DFT results

crystal, space group, system, experimental value, theory, result
ZnGeAs2, P-4m2, -, "ZnGeAs2 (chalcopyrite, I-42d): band gap = 1.15 eV (300 K)", HSE06 hybrid DFT, theoretical bandgap energy 0.22 eV
Cs2Rb2Te3S3, P1, -, -, r2SCAN+rVV10, K_0 17 GPa
AlAs4Cd4Li, "P-42m, No. 111", -, -, r2SCAN with spin-orbit coupling, band gap calculated with r2SCAN including spin-orbit coupling 0.00 eV
MnO4Zn3, "I-42m, No. 121", pair: Mn Zn, -, "a learned potential, in random cells that it relaxed and DFT didn't", "E_ord (MLIP energies, cells relaxed with the MLIP and not DFT) 0.0 meV/atom"
HKN3, "P1, No. 1", -, -, HSE06 hybrid DFT, ε(0) 5.0
P, Cmc21, -, -, HSEsol, electronic contribution to the dielectric constant 7.22; frequency of the lowest-lying optic mode at the zone centre 30 cm^-1; highest Γ-point phonon frequency including LO–TO splitting 497 cm^-1
Ag2S2SeSi, "Cmc2_1, No. 36", -, -, r2SCAN+rVV10, shear modulus G 13 GPa; tensile modulus 37 GPa
BaCuO2, "Cmcm, No. 63", -, -, r2SCANh, theoretical bandgap energy 2.48 eV
NbMo, Pm-3m, -, -, r2SCAN meta-GGA, volume 16.7 Å3/atom
TcW, "P4_2/mmc, No. 131", (111) surface, -, r2SCAN meta-GGA, surface formation energy 3.24 J m⁻²
LaBe2C2, P4/mbm, -, -, r2SCAN meta-GGA, theoretical bandgap energy 0.00 eV
Al3Mg, "R-3m, No. 166", (0001) surface, -, DFT (PBEsol), surface formation energy 0.82 J m⁻²
MgSiTeO6, P312, -, -, HSE06 hybrid DFT, volume 10.2 Å3/atom
FeO4V, "P-1, No. 2", -, -, r2SCAN+U, formation energy -2.04 eV per atom
CsGe2I6, Fm-3m, -, -, r2SCAN meta-GGA, formation energy -0.52 eV per atom
LaO4Ta, "P2_1/c, No. 14", -, -, r2SCAN meta-GGA, K_0 136 GPa